DFT results

Q: What does HSE12s give for ZnCd3Te4 (R3m)?
A: The calculated direct gap E_g,dir is 1.636 eV.

Q: What does r2SCAN+rVV10 give for Zr2CuAl2 (P4/mbm) (on the lattice of Zr2AuAl2)?
A: The electronic density of states near the Fermi level (within about 0.2 eV) is 0.432 states/eV per atom.

Task: estimate the r2SCAN result for intermetallic NbMoCu (P4/nmm).
Answer: V/N 15.2 Å³/atom

Q: What does r2SCAN give for the magnesium cadmium zinc telluride MgCdZn2Te4 (P-4m2)?
A: The frequency of the lowest Γ-point optical mode (negative values denote imaginary frequencies) is 37.13 cm⁻¹, the orientation-averaged phonon thermal conductivity at 300 K is 6.565 W/mK, the lattice thermal conductivity perpendicular to the c axis at 300 K is 7.330 W/mK, the c-axis component of the lattice thermal conductivity tensor at 300 K is 5.037 W/mK and the directionally averaged lattice thermal conductivity at 300 K without isotope scattering is 6.758 W/mK.